Calculated properties

- SrAg2GeSi (I4mm): HISS mean density of states in a window of roughly ±0.2 eV centred on E_F 0.257 states/eV per atom
- Cs2 S3 Te1 Y2 (P3m1), -4.5% biaxial (0001) strain at constant perpendicular cell length: LDA (VWN) calculated band gap E_g 0.3 eV
- Cl6 Cs1 In1 Na2 (R3): HISS V/N 29 Å3/atom
- Al1 In1 N4 Sc2 (R-3m), (0001) plane strained biaxially by +0.75%: r2SCAN meta-GGA ε_zz (z normal to the (0001) plane) -0.331 %
- Cu1 Mo1 Ni2 (I4/mmm): WC mean density of states in a window of roughly ±0.2 eV centred on E_F 1.121 states/eV per atom, mean Fermi velocity ⟨v_F⟩ 1.955 10⁵ m/s
- Ag1 Ca6 Pt1 (Amm2): HSE12+SOC calculated band gap E_g 0.0 eV
- Cu1 La1 Zn2 (R3m): r2SCAN meta-GGA mass density 6.850 g cm⁻³, average distance from each atom to its closest neighbor 2.640 Å, a 4.266 Å, unit cell dimension c 15.38 Å, Cu-site bond length averaged over the 10 nearest neighbours 2.812 Å
- Cs1 H6 Ir1 K1 Rb1 (F-43m): RPA@r²SCAN (remark: doubtful: the cell and its end members may not have kept one structure) excess enthalpy over a mechanical mixture of Fm-3m Cs2RbIrH6 and Fm-3m K2RbIrH6 6.161 meV/atom
- C1 Ge1 Ta3 (Cmcm): vdW-DF mean density of states in a window of roughly ±0.2 eV centred on E_F 0.388 states/eV per atom
- Mg2CdZnSe4 (P-42m): SevenNet-0 (machine-learned potential) V/N 27 Å3/atom
- Al2 Pt3 Sr1 (P6/mmm), lattice fixed to that of LaPt3Al2: HSE06 hybrid DFT mean density of states in a window of roughly ±0.2 eV centred on E_F 0.253 states/eV per atom
- Nb3 Pd2 (I4/mmm): DFT-LDA (remark: doubtful: it includes the strain energy of another functional's geometry) formation energy -0.3 eV/atom
- silver(III) oxide (Fdd2): HLE17 calculated direct gap E_g,dir 0.819 eV
- Zr3S2Se4 (R3): HSE06+D3 calculated band gap E_g 1.2 eV
- Br2 I4 Rb2 Th1 (C2/m): DFT (PBEsol) mean electronic dielectric constant ε_∞ 3.624, polarization-averaged long-wavelength refractive index 1.904
- TiMo2Cr (P4/mmm): MACE-MPA-0 (machine-learned potential) elastic stiffness coefficient c44 52.30 GPa, Poisson's ratio (Hill) 0.357, longitudinal sound speed in the polycrystalline material 6.341 km/s, transverse elastic wave velocity in the polycrystal 2.990 km/s, θ_D from elastic constants 410.0 K